{"formula": "beta-gallium selenide", "case": "carriers: electrons", "xc": "PBEsol, with HSE06's band energies", "percentage of n-type resistivity due to acoustic-phonon scattering, rounded to the nearest 5% [%]": 10, "HSE06 electron DOS effective mass [m_0]": 0.19}
{"formula": "calcium cadmium oxide (Ca4CdO5)", "sg": "I4/m", "case": "carriers: electrons", "xc": "PBEsol, with HSE06's band energies", "percentage of n-type resistivity due to acoustic-phonon scattering, rounded to the nearest 5% [%]": 0.0, "HSE06 electron DOS effective mass [m_0]": 0.41}
{"formula": "rubidium gold telluride (RbAuTe2)", "sg": "P4/mbm", "xc": "PBEsol, with HSE06's band energies", "percentage of n-type resistivity due to acoustic-phonon scattering, rounded to the nearest 5% [%]": 5, "μn in the basal plane of a hexagonal, trigonal or tetragonal structure [cm²/Vs]": 2}
{"formula": "sodium tantalum selenide (NaTaSe2)", "sg": "P6_3/mmc", "case": "carriers: electrons", "xc": "PBEsol, with HSE06's band energies", "percentage of n-type resistivity due to acoustic-phonon scattering, rounded to the nearest 5% [%]": 15, "HSE06 electron DOS effective mass [m_0]": 1.75}
{"formula": "rubidium aluminum telluride (RbAlTe2)", "sg": "I4/mcm", "case": "carriers: electrons", "xc": "PBEsol, with HSE06's band energies", "percentage of n-type resistivity due to acoustic-phonon scattering, rounded to the nearest 5% [%]": 0.0, "HSE06 electron DOS effective mass [m_0]": 0.36}
{"formula": "KNbS2", "sg": "P63/mmc", "case": "carriers: electrons", "xc": "PBEsol, with HSE06's band energies", "percentage of n-type resistivity due to acoustic-phonon scattering, rounded to the nearest 5% [%]": 5, "HSE06 electron DOS effective mass [m_0]": 2.00}
{"formula": "2H-LiNbS2", "sg": "P63/mmc", "case": "carriers: electrons", "xc": "PBEsol, with HSE06's band energies", "percentage of n-type resistivity due to acoustic-phonon scattering, rounded to the nearest 5% [%]": 15, "HSE06 electron DOS effective mass [m_0]": 1.87}
{"formula": "rubidium indium oxide (RbInO2)", "sg": "R-3m", "case": "carriers: electrons", "xc": "PBEsol, with HSE06's band energies", "percentage of n-type resistivity due to acoustic-phonon scattering, rounded to the nearest 5% [%]": 0.0, "HSE06 electron DOS effective mass [m_0]": 0.30}
{"formula": "thallium lanthanum cadmium selenide (TlLaCd2Se4)", "sg": "P-3m1", "case": "carriers: electrons", "xc": "PBEsol, with HSE06's band energies", "percentage of n-type resistivity due to acoustic-phonon scattering, rounded to the nearest 5% [%]": 0.0, "HSE06 electron DOS effective mass [m_0]": 0.18}